First-principles data

| Compound | Case | Method | Remark | Result |
|---|---|---|---|---|
| methylated a-SiO<sub>2</sub> (SiOCH model) with 2.8 Si-CH<sub>3</sub> and 1.4 OH per nm² | reaction O-H* + AlHMe2 → O-AlMe2* + H2 (AlHMe2 = hydridodimethylaluminium) at a full inhibitor layer of (dimethylamino)trimethylsilane (bound by SiMe3(NMe2) + H* → SiC3H9* + C2H7N; 0.7 per nm²), in-plane cell area 1.45 nm², pressure of the gas 10 Pa | transition-state theory on ωB97M-V//r2SCAN+rVV10 | not checked against measurements; one patch of a glass that a learned potential made; the slab may have a lower form; with estimated vibrations | Arrhenius activation energy of the reaction from the adsorbed state (250 °C) 1.35 eV; log10 of the rate constant of the reaction from the adsorbed state in s⁻¹ (250 °C) 0.2; log10 of the reverse rate constant in s⁻¹ (250 °C) -5.3; log10 of the reaction probability per collision (250 °C) -10.5 |
| bare TaN(100) (cubic, distorted) | reaction Ru(chd)(CO)3 → C9H7O3Ru* + H* (by C-H scission, on the surface's metal atoms; Ru(chd)(CO)3 = tricarbonyl(1,3-cyclohexadiene)ruthenium), 1.54 nm² supercell | RPBE//r2SCAN+rVV10 | r2SCAN+rVV10 missed its lab check on barriers; a structure isn't fully relaxed; its electronic state is in doubt; other bonds change too; the ideal slab's distortion is peculiar to this cell | activation barrier (from the adsorbed state) 1.62 eV; transition-state energy (relative to the separated reactants) 1.21 eV |
| clean ruthenium (10-10) surface | bis(ethylcyclopentadienyl)ruthenium adsorbed on a full inhibitor layer of (dimethylamino)trimethylsilane (bound by SiMe3(NMe2) → SiC5H14N* + ½ H2; 2.2 per nm²), in-plane cell area 0.92 nm², pressure of the gas 10 Pa | transition-state theory on rev-vdW-DF2//r2SCAN+rVV10 | not checked against measurements; its electronic state is in doubt; r2SCAN+rVV10's magnetism here may be an artefact; with estimated vibrations | log10 of the equilibrium fractional coverage by the intact molecule, ignoring reactions (250 °C) -5.9 |
| amorphous MoO3 with 4.1 OH per nm² (a model of molybdenum's native oxide) | MoO2Cl2 adsorbed on a full inhibitor layer of ethanol (bound by EtOH + OH* → C2H5O* + H2O; 3.4 per nm²), 1.46 nm² cell, gas at 10 Pa | transition-state theory on HSE06-D3(BJ)//r2SCAN+rVV10 | not checked against measurements; one patch of a glass that a learned potential made; with estimated vibrations | log10 of the equilibrium fractional coverage by the intact molecule, ignoring reactions (400 °C) -7.9 |
| amorphous HfO<sub>2</sub> surface bearing 6.7 OH groups per nm² | reaction [C6H6N]* + HfCpCl3 → Cl* + [C6H6N]Hf(C5H5)Cl2 (HfCpCl3 = trichloro(cyclopentadienyl)hafnium) at a full inhibitor layer of aniline (bound by aniline + OH* → C6H6N* + H2O; 4.2 per nm²), less one molecule per cell,, 1.19 nm² supercell | rev-vdW-DF2//r2SCAN+rVV10 | not checked against measurements; from a constrained structure, not a true saddle; one patch of a glass that a learned potential made | transition-state energy (relative to the separated reactants) 0.31 eV; activation barrier (from the adsorbed state) 0.94 eV |
| amorphous Si<sub>3</sub>N<sub>4</sub> surface with 4.3 F atoms and 4.3 NH groups per nm² | reaction N-H* + Hf(MeCp)2Me(OMe) → N-Hf(MeCp)2Me* + MeOH (Hf(MeCp)2Me(OMe) = methoxo(methyl)bis(methylcyclopentadienyl)hafnium), in-plane cell area 1.16 nm², pressure of the gas 10 Pa | transition-state theory on rev-vdW-DF2//r2SCAN+rVV10 | this method missed its lab check on sticking probabilities; its edge-sharing tetrahedra may be unusually reactive; one patch of a glass that a learned potential made; the slab has a lower form; with estimated vibrations | Arrhenius activation energy of the reaction from the adsorbed state (250 °C) 1.12 eV; log10 of the rate constant of the reaction from the adsorbed state in s⁻¹ (250 °C) 0.6; log10 of the reverse rate constant in s⁻¹ (250 °C) 6.4; log10 of the reaction probability per collision (250 °C) -10.8 |
| clean tungsten (110) surface | reaction Mo(cht)(CO)3 → C10H7MoO3* + H* (by C-H scission; Mo(cht)(CO)3 = tricarbonyl(cycloheptatriene)molybdenum) at a full inhibitor layer of ethanol (bound by EtOH → C2H5O* + ½ H2; 6.7 per nm²), less one molecule per cell,, 1.48 nm² supercell | optB88-vdW//r2SCAN+rVV10 | not checked against measurements; the inhibitors move aside, over an unknown barrier; the reference layer relaxed to a lower form | reaction energy (from the separated reactants to the adsorbed products) 1.08 eV |
| molybdenum (110) surface with an ordered (2×1) oxygen adlayer in three-fold hollows at half-monolayer coverage | reaction [C4H9S]* + MoO2Cl2 → Cl* + [C4H9S]MoO2Cl at a full inhibitor layer of butanethiol (bound by BuSH → C4H9S* + ½ H2; 5.0 per nm²), 1.82 nm² supercell | r2SCAN+rVV10 | not checked against measurements; from a constrained structure, not a true saddle; the top may be a constrained point on the way into the layer | transition-state energy (relative to the separated reactants) 0.61 eV |
| TiN(100) (clean surface) | reaction [C4H11O3Si]* + Mo(CO)6 → [C4H11O3Si]Mo(CO)5* + CO at a full inhibitor layer of butyltrihydroxysilane (bound by Si(nBu)(OH)3 → SiC4H11O3* + ½ H2; 5.6 per nm²), less one molecule per cell,, in-plane cell area 1.78 nm², pressure of the gas 10 Pa | transition-state theory on optB88-vdW//r2SCAN+rVV10 | not checked against measurements; a higher saddle may lie on the way; a structure isn't fully relaxed; from a constrained structure, not a true saddle; its electronic state is in doubt; the separated products may be too high; with estimated vibrations | log10 of the net rate per site in s⁻¹, ignoring competing reactions (150 °C) -28.6; log10 of the net rate per site in s⁻¹, ignoring competing reactions (250 °C) -23.5; log10 of the net rate per site in s⁻¹, ignoring competing reactions (350 °C) -20.0 |
| clean rhodium (111) surface | reaction Hf(NMe2)4 → C8H23HfN4* + H* (by C-H scission; Hf(NMe2)4 = tetrakis(dimethylamido)hafnium) at a full inhibitor layer of aniline (bound by aniline → C6H6N* + ½ H2; 3.0 per nm²), 0.99 nm² supercell | optB88-vdW//r2SCAN+rVV10 | not checked against measurements; a product has no bond to the surface, and might desorb; its electronic state is in doubt; r2SCAN+rVV10's magnetism here may be an artefact | reaction energy (from the separated reactants to the adsorbed products) -0.36 eV |
| amorphous Al<sub>2</sub>O<sub>3</sub> slab terminated by 7.2 F per nm² | tetrakis(tert-butoxo)hafnium adsorbed, 2.22 nm² supercell | rev-vdW-DF2//r2SCAN+rVV10 | not checked against measurements; includes a rearrangement of the surface; one patch of a glass that a learned potential made; the slab has a lower form | molecular adsorption energy (negative if bound) -2.27 eV |
| Si(100)-(2×1) surface with one NH<sub>2</sub> and one H per dimer and all NH<sub>2</sub> groups aligned on one side of the row | reaction N-H* + MoCl5 → N-MoCl4* + HCl, in-plane cell area 1.18 nm², pressure of the gas 10 Pa | transition-state theory on rev-vdW-DF2//r2SCAN+rVV10 | this method missed its lab check on sticking probabilities; a higher saddle may lie on the way; includes a rearrangement of the surface; the adsorbed molecule has a nearly broken bond; the saddle covers only part of the step; the saddle may be that of another motion | Arrhenius activation energy of the reaction from the adsorbed state (250 °C) 0.41 eV; log10 of the rate constant of the reaction from the adsorbed state in s⁻¹ (250 °C) 7.7 |
| bare Cu(111) | reaction [C4H9S]* + CoCp(CO)2 → [C4H9S]Co(C5H5)(CO)* + CO (CoCp(CO)2 = dicarbonyl(cyclopentadienyl)cobalt) at a full inhibitor layer of butanethiol (bound by BuSH → C4H9S* + ½ H2; 6.1 per nm²), less one molecule per cell,, 1.48 nm² cell, gas at 10 Pa | transition-state theory on rev-vdW-DF2//r2SCAN+rVV10 | not checked against measurements; the top may be a constrained point on the way into the layer; with estimated vibrations | log10 of the net rate per site in s⁻¹, ignoring competing reactions (150 °C) -22.8; log10 of the net rate per site in s⁻¹, ignoring competing reactions (250 °C) -18.6; log10 of the net rate per site in s⁻¹, ignoring competing reactions (350 °C) -15.7 |
| amorphous Ta<sub>2</sub>O<sub>5</sub> surface bearing 4.7 OH groups per nm² | reaction O-H* + Ru(cymene)(chd) → O-Ru(cymene)(chd·H)* (Ru(cymene)(chd) = (1,3-cyclohexadiene)(p-cymene)ruthenium), 1.27 nm² supercell | r2SCAN+rVV10 | this method missed its lab check on barriers; a lower path may exist; one patch of a glass that a learned potential made; the slab has a lower form | activation barrier (from the adsorbed state) 0.97 eV; transition-state energy (relative to the separated reactants) -0.53 eV |
| native cobalt oxide, modelled as wurtzite CoO(0001) with 5.7 bridging OH/nm² | reaction O-[C6H11]* + Hf(NMe2)4 → O-Hf(NMe2)3* + [C6H11]NMe2* (Hf(NMe2)4 = tetrakis(dimethylamido)hafnium) at a full inhibitor layer of 3-hexyne (bound by hexyne + H* → C6H11*; 2.8 per nm²), in-plane cell area 1.40 nm², pressure of the gas 10 Pa | transition-state theory on optB88-vdW//r2SCAN+rVV10 | not checked against measurements; from a constrained structure, not a true saddle; other bonds change too; the final products' energy is unknown; this method nearly closes the oxide's gap; with estimated vibrations | log10 of the net rate per site in s⁻¹, ignoring competing reactions (150 °C) -42.8; log10 of the net rate per site in s⁻¹, ignoring competing reactions (250 °C) -35.7; log10 of the net rate per site in s⁻¹, ignoring competing reactions (350 °C) -30.8 |
| disordered RuO2 layer on Ru(0001), with 3.8 OH per nm² (a model of ruthenium's native oxide) | 3-hexyne adsorbed, 1.57 nm² cell, gas at 10 Pa | transition-state theory on rev-vdW-DF2//r2SCAN+rVV10 | not checked against measurements; its electronic state is in doubt; one patch of a glass that a learned potential made | log10 of the equilibrium fractional coverage by the intact molecule, ignoring reactions (250 °C) -5.7 |
| Co(0001) with 1 ML of H in fcc hollow sites | reaction MoO2Cl2 → MoOCl2* + O*, 0.84 nm² supercell | optB88-vdW//r2SCAN+rVV10 | r2SCAN+rVV10 missed its lab check on barriers; from a constrained structure, not a true saddle | activation barrier (from the adsorbed state) 2.69 eV; transition-state energy (relative to the separated reactants) 2.18 eV |